Calculated properties

1. MgZn2BeS4 (Pc): r²SCAN shear modulus 35 GPa, Young's modulus 91 GPa
2. LaTa5O14 (Pmma): r²SCAN bulk modulus 221 GPa
3. HfCoGa5 (P4/mmm): r²SCAN net magnetic moment 0.00 μB/atom
4. grossite CaAl4O7, neutral V_Al, Al-rich: r²SCAN formation energy 12.50 eV
5. SrN (C2/m): r2SCAN+rVV10 net magnetic moment 0.00 μB/atom
6. Ti3Sn2B4 (Immm): r²SCAN volume 13.3 Å³/atom
7. MnGaAl3 (Imma), neutral V_Mn: r²SCAN change of the net moment by a vacancy 3.8 μB
8. La2AlRuO6 (P2_1/c), neutral V_O: r²SCAN change of the net moment by a vacancy 0.00 μB
9. ZrCoAs (Pnma), (210) surface: r²SCAN (remark: on (210), N next to Zr, H to Co and Zr) barrier to splitting adsorbed NH3 in r2SCAN 0.97 eV, transition-state energy for splitting NH3 in r2SCAN -0.29 eV, energy of NH3's fragments side by side in r2SCAN -1.79 eV
10. Cs2Sc9Te12 (P-31m): r2SCAN+rVV10 net magnetic moment 0.00 μB/atom
11. Sc8Zr4Co2RuSnSi2 (Immm): r²SCAN net magnetic moment 0.00 μB/atom
12. CaMgCu2P2 (P-3m1): r2SCAN+rVV10 calculated band gap 0.00 eV
13. ThGe (P6_3/mmc), (10-10) surface: r²SCAN work function 3.07 eV
14. Ba9As2Se6 (Cmcm): r²SCAN formation energy -2.05 eV/atom
15. Mg4CdTe5 (I-4), Li on Mg's site: the study of a defect (r2SCAN, against HSE06's band edges, with one trapped carrier's self-interaction removed) defect's formation energy in mid-gap, under the growth that favours it 0.15 eV
16. CaAl2O4 (P2_1/m): r²SCAN depth of the self-trapped hole's level 2.30 eV, hole self-trapping energy 0.69 eV
17. Mn2CoAs3 (P6_3/mmc): r²SCAN bulk modulus 98 GPa
18. GaAl3Te6 (P2_1), (001) surface: r2SCAN+rVV10 ionization energy 5.13 eV
19. Ag4Zn7Al4GeTe16 (P-4): HSE volume 30.5 Å³/atom
20. Fe3V2O8(AsO4) (Cmcm): r2SCAN+U formation energy -1.89 eV/atom
21. C6H12P6O2N8Cl6 (P-1): r2SCAN+rVV10 depth of the self-trapped hole's level 1.45 eV, hole self-trapping energy 0.46 eV
22. NdSm2Ta3O12 (P2_1/c): r²SCAN (remark: 4f moments left out) net magnetic moment 0.00 μB/atom
23. Ti2PbO (P63/mmc): r²SCAN shear modulus 42 GPa, Young's modulus 114 GPa
24. Mg46N31H3 (P1), (-111) surface: r²SCAN surface energy 1.11 J/m2